According to rev-vdW-DF2//r²SCAN+rVV10, the reaction Ge2H6(g) + H* → GeH3* + GeH4(g) (exchange with a surface group; the molecule's Ge atom gives one of its own H atoms to the leaving group, and takes the surface's) at a surface Si atom at a step's edge on Si(001)-(2×1):H with non-rebonded SB steps (4.73 nm² cell) (remark: not checked against measurements) has an E_a, largest rise from a local minimum to a saddle point of 1.40 eV and a reverse barrier (largest rise from a minimum to a saddle) of 1.27 eV.
At the r²SCAN+rVV10 level, the reaction O-ZnMe* + H2O → O-Zn(OH)* + CH4 (co-reactant's ligand exchange; following O-H* + ZnMe2 → O-ZnMe* + CH4; the grafted Zn is bonded to one O and one OH of the surface) on hydroxylated (0001) surface of wurtzite-type ZnO, bearing 5.6 bridging OH groups per square nanometre (1.08 nm² cell) (remark: this method missed its lab check on barriers; a lower path may exist; the barrier may be largely the molecule's release from another site; the polar slab has an unscreened field) shows an activation barrier relative to the adsorbed state of 1.29 eV, a transition-state energy relative to the separated reactants of 0.07 eV and a reverse activation barrier measured from the adsorbed final state of 1.18 eV.
According to RPBE//r²SCAN+rVV10, the reaction C2H2(g) → C2H2* (addition to dangling bonds; one C atom bonds to each site) at two top atoms that face each other across a trough (bare C and bare C) on otherwise H-covered diamond(110) (1.07 nm² cell) (remark: r2SCAN+rVV10 missed its lab check on barriers) has an activation barrier relative to the adsorbed state of 0.79 eV, a transition-state energy relative to the separated reactants of 0.83 eV, a reverse activation barrier E_a(rev) of 4.55 eV and a maximum uphill energy along the reaction pathway, from any state to any later one of 0.83 eV.
According to RPBE//r²SCAN+rVV10, the reaction O-H* + MgCp2 → O-Mg(C5H5)* + CpH (first ligand exchange) on α-phase Al2O3(0001) surface after hydroxylation, with an areal density of bridging OH of 15.3 nm⁻² (1.37 nm² cell) (remark: r2SCAN+rVV10 missed its lab check on barriers; a higher saddle may lie on the way) has an E_a, largest rise from a local minimum to a saddle point of 0.64 eV.
At the RPBE//r²SCAN+rVV10 level, the reaction AlMe3 → AlMe2* + Me* (dissociative adsorption) on bare siloxane-terminated α-quartz SiO2(0001) (1.44 nm² cell) (remark: r2SCAN+rVV10 missed its lab check on barriers; may be largely strain) shows an energy barrier relative to the adsorbed reactants of 2.74 eV, a transition-state energy relative to the separated reactants of 3.08 eV and a maximum cumulative rise in energy from any state to a later one on the reaction profile, net of any dips of 3.08 eV.
At the HSE06-D3(BJ)//r²SCAN+rVV10 level, the reaction Si2H6(g) → SiH3* + SiH3* (dissociative adsorption; SiH3 goes to the Ga atom and SiH3 to the As atom) at two bonded surface atoms (bare Ga and bare As) on clean GaAs(110) (1.35 nm² cell) (remark: r2SCAN+rVV10 missed its lab check on barriers) shows an activation barrier relative to the adsorbed state of 1.17 eV, a transition-state energy relative to the separated reactants of 0.55 eV, a reverse activation barrier E_a(rev) of 1.86 eV and a maximum uphill energy along the reaction pathway, from any state to any later one of 1.17 eV.
At the rev-vdW-DF2//r²SCAN+rVV10 level, the reaction N-H* + InMe3 → N-InMe2* + CH4 (first ligand exchange) on amorphous Si3N4 with 4.3 NH2 and 4.3 NH per nm² (1.16 nm² cell) (remark: r2SCAN+rVV10 missed its lab check on barriers; its edge-sharing tetrahedra may be unusually reactive; one patch of a glass that a learned potential made) shows an energy barrier relative to the adsorbed reactants of 1.09 eV, a transition-state energy relative to the separated reactants of -0.01 eV, an E(TS) − E(adsorbed products) of 1.61 eV and an effective barrier with desorption included (largest climb from any state to a later one along the reaction path) of 1.09 eV.
At the rev-vdW-DF2//r²SCAN+rVV10 level, the etch step *TiBr3 + *Br → TiBr4(g) (the Ti is an adatom, and takes Br from the terrace) on Ti(0001) at a terrace loading of 3.4 Br/nm² (1.19 nm² cell) (remark: not checked against measurements; its electronic state is in doubt; r2SCAN+rVV10's magnetism here may be an artefact; the saddle may be that of another motion) shows a forward activation barrier from an intermediate state of 0.34 eV, a reverse barrier from an intermediate of 0.25 eV and an overall activation energy with desorption included, taken as the largest climb from any state to a later one of 6.05 eV.
According to rev-vdW-DF2//r²SCAN+rVV10, the ligand transfer F* + Ga(CH3)3 → CH3* + GaF(CH3)2, which hands CH3 to a top Zr atom (originally bonded to 5 F and 3 O) on fluorinated monoclinic ZrO2(-111), with 18.0 F per nm² (1.33 nm² cell) (remark: r2SCAN+rVV10 missed its lab check on barriers; a lower path may exist; the starting site has a lower form; the surface is metastable, as it has a lower form) has an activation barrier relative to the adsorbed state of 0.61 eV, a transition-state energy relative to the separated reactants of 0.20 eV and a reverse reaction barrier with the products still adsorbed of 0.51 eV.
According to rev-vdW-DF2//r²SCAN+rVV10, the reaction O-H* + AlCl3 → O-AlCl2* + HCl (first ligand exchange) on hydroxylated monoclinic-phase HfO2 (001), bridging OH site density 7.6 per nm² (1.06 nm² cell) (remark: r2SCAN+rVV10 missed its lab check on barriers) has an activation barrier relative to the adsorbed state of 0.86 eV, a transition-state energy relative to the separated reactants of -1.66 eV and a reverse barrier from an intermediate of 0.67 eV.
At the rev-vdW-DF2//r²SCAN+rVV10 level, the reaction CH2* → CH* + H* (decomposition of an adsorbed fragment; the group's H moves to a surface Ge atom that is bonded to its site) bridging neighbouring atoms of two dimers in one row (Ge and Ge) on otherwise bare Ge(001)-(2×1) (2.56 nm² cell) (remark: r2SCAN+rVV10 missed its lab check on barriers; the surface rearranged as it relaxed) shows a ΔE‡ of 2.65 eV.
At the HSE06-D3(BJ)//r²SCAN+rVV10 level, the ligand transfer F* + SiCl4 → Cl* + SiFCl3, which hands Cl to the added Zr atom (originally bonded to 6 F; already with 2 Cl in place of as many F) on β-ZrF4(100) with one added ZrF4 unit (1.54 nm² cell) (remark: r2SCAN+rVV10 missed its lab check on barriers) shows an activation barrier relative to the adsorbed state of 0.79 eV, a transition-state energy relative to the separated reactants of 0.21 eV and a reverse reaction barrier with the products still adsorbed of 0.35 eV.
At the PBE0-D3(BJ) on r²SCAN+rVV10 geometries level, the reaction Y-O + H2 → Y-H + H-O of one molecule with one Y-O bond in amorphous Y2O3 (at one 2.32 Å bond picked for a low transition state, with the attacked Y bonded to 6 O, and the leaving O to 3 Y at angles of 96° and 131° to the bond) (remark: barely checked against measurements; a learned potential made the glass; other bonds change too; probably about 0.2 eV too low, to judge by coupled cluster on molecules; the search is unsure in glasses with a metal; includes the molecule's move from another atom, where it may react more easily) shows a transition-state energy above the molecule's lowest state beside the bond of 0.08 eV.
According to RPBE//r²SCAN+rVV10, the reaction O-H* + SnCl4 → O-SnCl3* + HCl (first ligand exchange) on bixbyite-structure In2O3(111) surface hydroxylated with 3.4 bridge-bonded OH per nm² (1.78 nm² cell) (remark: r2SCAN+rVV10 missed its lab check on barriers; a lower path may exist) has an activation barrier relative to the adsorbed state of 1.15 eV, a transition-state energy relative to the separated reactants of 0.97 eV, a reverse activation barrier measured from the adsorbed final state of 0.42 eV and an overall reaction barrier, maximum energy rise from any state to a subsequent state, including product desorption of 1.15 eV.
According to r²SCAN+rVV10, the etch step *Ru + *OH + HCl(g) → *Ru-Cl + H2O(g) (HCl turning OH into H2O; once the site has reacted with 1 HCl) on clean RuO2(110) slab (1.18 nm² cell) (remark: not checked against measurements; no saddle was found; r2SCAN+rVV10's magnetism here may be an artefact) has a transition-state energy relative to the initial state of the path of 0.00 eV.
At the r²SCAN on r²SCAN+rVV10 geometries level, the reaction Si-Si + CH3OH → Si-OCH3 + H-Si of one molecule with one Si-Si bond in a-Si:H supercell of composition H12Si108 (hydrogen atomic fraction 10%) (at one 2.43 Å bond picked for a low product, with the attacked Si bonded to 4 Si, and the leaving Si to 4 Si at angles of 62°, 91° and 119° to the bond) (remark: barely checked against measurements; a learned potential made the glass; other bonds change too; probably about 0.2 eV too low, to judge by coupled cluster on molecules; next to no barrier is left with zero-point energy; a higher saddle may lie on the way) shows a transition-state energy above the molecule's lowest state beside the bond of 0.08 eV.
At the PBE0-D3(BJ) on r²SCAN+rVV10 geometries level, the reaction Ga-O + CH3OH → Ga-OCH3 + H-O of one molecule with one Ga-O bond in amorphous InGaZnO4 (at one 1.84 Å bond picked for a low product, with the attacked Ga bonded to 4 O, and the leaving O to 2 Ga and 1 Zn at angles of 111° and 123° to the bond) (remark: barely checked against measurements; a learned potential made the glass; other bonds change too; probably about 0.2 eV too low, to judge by coupled cluster on molecules; the search is unsure in glasses with a metal; includes the molecule's move from another atom, where it may react more easily) shows a transition-state energy above the molecule's lowest state beside the bond of 0.86 eV.
At the ωB97M-V//r²SCAN+rVV10 level, the ligand transfer F* + SiCl2(CH3)2 → Cl* + SiFCl(CH3)2, which hands Cl to a top Ga atom (originally bonded to 3 F and 2 O) on fluorinated β-Ga2O3(010), with 11.6 F per nm² (1.37 nm² cell) (remark: r2SCAN+rVV10 missed its lab check on barriers; the surface is metastable, as it has a lower form) shows an activation barrier relative to the adsorbed state of 0.14 eV, a transition-state energy relative to the separated reactants of -0.80 eV and a reverse reaction barrier with the products still adsorbed of 0.42 eV.
At the r²SCAN on r²SCAN+rVV10 geometries level, the reaction Y-O + NH3 → Y-NH2 + H-O of one molecule with one Y-O bond in amorphous Y2Si2O7 (at the bond with the lowest transition state found) (remark: barely checked against measurements; a learned potential made the glass; probably about 0.2 eV too low, to judge by coupled cluster on molecules; the search is unsure in glasses with a metal; the attacked bond doesn't fully break) shows a transition-state energy above the molecule's lowest state beside the bond of 0.71 eV.
According to ωB97M-V//r²SCAN+rVV10, the ligand transfer F* + TiCl4 → Cl* + TiFCl3, which hands Cl to a top Cd atom (originally bonded to 7 F) on CdF2(111) (1.50 nm² cell) (remark: r2SCAN+rVV10 missed its lab check on barriers; a higher saddle may lie on the way) has an activation barrier relative to the adsorbed state of 0.53 eV, a transition-state energy relative to the separated reactants of -1.02 eV and a reverse reaction barrier with the products still adsorbed of 1.10 eV.
At the HSE06-D3(BJ)//r²SCAN+rVV10 level, the reaction O-H* + ZnEt2 → O-ZnEt* + C2H6 (first ligand exchange) on hydroxylated (0001) surface of hexagonal La2O3 with 10.0 OH groups per nm² (1.20 nm² cell) (remark: r2SCAN+rVV10 missed its lab check on barriers) shows an activation barrier relative to the adsorbed state of 0.92 eV, a transition-state energy relative to the separated reactants of -0.44 eV, a reverse activation barrier measured from the adsorbed final state of 1.72 eV and an overall reaction barrier, maximum energy rise from any state to a subsequent state, including product desorption of 0.92 eV.
According to r²SCAN+rVV10, the etch step F2(g) → F (on the site's neighbour Si) + F (on the site's own Si), with the surface's Si-Si (the named bond) parted (the first reaction of F2 near the Si-Si back bond of (*GeH)(*Si)2SiH) on hydrogen-passivated Si0.5Ge0.5(100)-2×1 surface with a single H bonded to every dimer atom (near the site: one Si that starts bonded to Si at 2.35, Si at 2.36, Si at 2.40 and Ge at 2.41 Å, 1.22 nm² cell) (remark: this method missed its lab check on barriers; another bond may react more easily; no saddle was found; one random arrangement of the alloy) has an activation energy barrier with the start of the path taken as zero of 0.00 eV.
At the r²SCAN+rVV10 level, the reaction O-H* + Sn(NMe2)4 → O-Sn(NMe2)3* + HNMe2 (first ligand exchange) on hydroxylated anatase TiO2(001) with 4.7 terminal OH/nm² (1.28 nm² cell) (remark: this method missed its lab check on barriers; a barrierless path may exist; a higher saddle may lie on the way; the saddle covers only a later part of the step) shows an E_act, measured from the start of the reaction coordinate of 0.09 eV and a transition-state energy relative to the separated reactants of -1.65 eV.
At the rev-vdW-DF2 on r²SCAN+rVV10 geometries level, the reaction Ge-O + CH3OH → Ge-OCH3 + H-O of one molecule with one Ge-O bond in GeO2 in non-crystalline form (at one 1.77 Å bond picked for a low transition state, with the attacked Ge bonded to 4 O, and the leaving O to 2 Ge at an angle of 124° to the bond) (remark: barely checked against measurements; a learned potential made the glass; other bonds change too; probably about 0.2 eV too low, to judge by coupled cluster on molecules; includes the molecule's move from another atom, where it may react more easily) shows a transition-state energy above the molecule's lowest state beside the bond of 0.73 eV.